Crystal	Case	Method	Remark	Shortest distance from the molecule's H to the surface's Cu [angstrom]	Precursor Hf height above the top non-hydrogen atom of the undisturbed layer [angstrom]	Total Bader charge of the adsorbed molecule [e]
bare Cu(111)	(cyclopentadienyl)tris(dimethylamido)hafnium adsorbed on a full inhibitor layer of hexafluoroacetylacetone (enol) (bound by Hhfac → C5HO2F6* + ½ H2; 2.7 per nm²), less one molecule per cell,, 1.48 nm² cell	r²SCAN+rVV10	the inhibitors move aside, over an unknown barrier	1.99	0.5	0.16